## monoclinic hafnium dioxide (space group P21/c, No. 14), Lu substitutional on Hf complexed with an In substitutional on Hf, charge -1, spin 1/2, about C1 symmetry
r²SCAN on HSE06 geometries results
remark: this charge is never the stable one
net spin on all the Hf atoms: -0.03 electrons
net spin on all the In atoms: 0.00 electrons
net spin on all the Lu atoms: 0.01 electrons
net spin on all the O atoms: 1.02 electrons